Computed values

formula; space group; case; functional; remark; ΔE_f [eV]
orthorhombic TaNbWAl₉; Fmm2; neutral Ta on the Al site (next to 8 Al, 1 Nb, 1 Ta and 2 W), 36-atom cell, from the pure elements; rev-vdW-DF2; doubtful: it includes the strain energy of another functional's geometry; 0.76